Simulation summary

DFT (r2SCAN) run on BeCdSeTe (P3m1) finished: computed band gap = 0.76 eV